Within r2SCAN+U, BaMoO3 (Fm-3m) is found to have an enthalpy of formation of -2.63 eV atom⁻¹. In the lab, BaMoO3 (Pm-3m) shows a formation enthalpy of -289 kcal/mol (298 K).

Within r2SCAN+U, MgNiO(OH)F (P3m1) is found to have an enthalpy of formation of -2.16 eV atom⁻¹.

Cs2IrF6 (P-3m1) was studied in r2SCAN, where its enthalpy of formation equals -2.45 eV atom⁻¹.

Within r2SCAN+U+rVV10, VTiCs2Br6 (P-3m1) is found to have an enthalpy of formation of -1.68 eV atom⁻¹.

Re4CeB4 (P42/n) was studied in PBE, where its enthalpy of formation equals -0.34 eV atom⁻¹.

Ni8As (I4/mmm) was studied in PBE, where its enthalpy of formation equals -0.06 eV atom⁻¹.

Within r2SCAN, Ag7FeO2 (R-3m) is found to have an enthalpy of formation of -0.43 eV atom⁻¹.

AlZnY (P63/mmc) was studied in r2SCAN, where its enthalpy of formation equals -0.51 eV atom⁻¹.

Within r2SCAN, Mg3Lu (Fm-3m) is found to have an enthalpy of formation of -0.03 eV atom⁻¹.

Within PBE, Ga2CrVO6 (R3) is found to have an enthalpy of formation of -1.90 eV atom⁻¹.

Within r2SCAN, Rb2CrO4 (P-3m1) is found to have an enthalpy of formation of -2.11 eV atom⁻¹. As measured, Rb2CrO4 (Pnma) has a formation enthalpy of -338 kcal/mol, or -2.094 eV/atom (298 K).

MnBaNa2O4F (I4/mcm) was studied in r2SCAN, where its enthalpy of formation equals -2.43 eV atom⁻¹.

Li4NBr (R-3m) was studied in r2SCAN+rVV10, where its enthalpy of formation equals -0.90 eV atom⁻¹.

LiBH4 (P42/nmc) was studied in PBE, where its enthalpy of formation equals -0.30 eV atom⁻¹. Experiment gives LiBH4 (Pnma) a formation enthalpy of -45 kcal/mol, or -0.325 eV/atom (298 K).

ZnS2O7 (P-1) was studied in PBE, where its enthalpy of formation equals -1.29 eV atom⁻¹.

Within r2SCAN, PtRbAs (P21/c) is found to have an enthalpy of formation of -0.63 eV atom⁻¹.

La2SnO2S3 (C2/m) was studied in PBE, where its enthalpy of formation equals -2.07 eV atom⁻¹.

Within r2SCAN, GaLi7Si2 (R-3m) is found to have an enthalpy of formation of -0.30 eV atom⁻¹.

scheelite-type ReNaO4 was studied in r2SCAN, where its enthalpy of formation equals -1.98 eV atom⁻¹. In experiments on it, the formation enthalpy is -1057.1 kJ/mol (298 K).

Within PBE, UH2(BH4) (P-3m1) is found to have an enthalpy of formation of -0.14 eV atom⁻¹.

Within r2SCAN+U, LuMgV2O6 (P21) is found to have an enthalpy of formation of -2.97 eV atom⁻¹.

Within r2SCANh, MnCuAgTe2 (Cc) is found to have an enthalpy of formation of -0.32 eV atom⁻¹.

Mn4KAs3 (P4/mmm) was studied in r2SCAN, where its enthalpy of formation equals -0.57 eV atom⁻¹.

Within r2SCAN, ScHf3Ni2Si4 (Cm) is found to have an enthalpy of formation of -0.91 eV atom⁻¹.